Calculations on Ni7Ge (Pmm2, #25) with MACE-MPA-0 (machine-learned potential) yield a lowest optical phonon frequency at Γ (imaginary shown as negative) of 112.7 cm-1.

With HSE06, we obtain for ZrW2C2 (Immm, #71) a lowest optical phonon frequency at Γ (imaginary shown as negative) of 141.7 cm-1.